| crystal | space group | case | theory | result |
|---|---|---|---|---|
| NiFe2Se4 | C2/m | - | LDA+SOC | near-Fermi-level density of states (DOS, window half-width ≈ 0.2 eV) 1.029 states/eV per atom; largest on-site spin moment 1.918 Bohr magnetons; largest single-atom μ_orb (magnitude) 0.081 Bohr magnetons |
| thallium tungsten fluoride Tl2WF6 | P-3m1, #164 | keeping the Tl2CrF6 lattice | LDA | near-Fermi-level density of states (DOS, window half-width ≈ 0.2 eV) 1.608 states/eV per atom |